HSE06 gives tetragonal Hf2TiVN in P4/mmm (lattice fixed to that of Hf2TiTaN) a calculated VBM–CBM gap of 0.00 eV.
SCAN gives tetragonal TiNb2Si2 in P4/mbm (remark: doubtful: it includes the strain energy of another functional's geometry) a formation energy from the elements of -0.79 eV/atom.
PBEsol predicts that orthorhombic PdAg5 in Cmmm (biaxial ε_∥ = +0.8%, (100) plane) has a lowest zone-center optical phonon frequency (negative if imaginary) of 100.5 cm-1.
HSEsol gives trigonal Ti2C in P-3m1 a calculated VBM–CBM gap of 0.00 eV.
PET-MAD-S 1.6 (machine-learned potential) predicts that tetragonal Ta4WTi in P4/mmm has an incompressibility of 144 GPa.
HSE06 predicts that 4H-ZnS (uniaxially strained by +0.5% along [0001]) has an a of 3.830 Å, a cell parameter along the c axis of 12.63 Å, a crystal density of 4.033 g/cm3, a mean nearest-neighbor separation of 2.351 Å, a distance from zinc to the closest atom in its first coordination shell of 2.350 Å and a longest Zn–neighbour distance in the first coordination sphere of 2.361 Å. Measurements on unstrained ZnS (4H, P63mc) find a = 3.82, c = 12.48 Å. Measurements on unstrained ZnS (phase not stated) find a density of 4.075 g/cm³.
vdW-DF3-opt2 predicts that TiNb5N3 in Cm has an electronic DOS in a window of about ±0.2 eV centered on the Fermi energy of 0.351 states/eV per atom.
HSE06 gives Ga4As3Sb in I-42m an atomic volume of 24.3 Å³/atom.
r2SCAN predicts that tetragonal Ag2CuSbTe4 in I-42m has an electronic DOS in a window of about ±0.2 eV centered on the Fermi energy of 0.353 states/eV per atom.
optB88-vdW predicts that rhombohedral LaPdGaSi in R3m has an atomic volume of 20.9 Å³/atom.
r2SCAN predicts that tetragonal W4MoC4 in I4/m has an electronic DOS in a window of about ±0.2 eV centered on the Fermi energy of 0.546 states/eV per atom.
HISS gives trigonal PbGe8Si3 in P3m1 an atomic volume of 22.9 Å³/atom.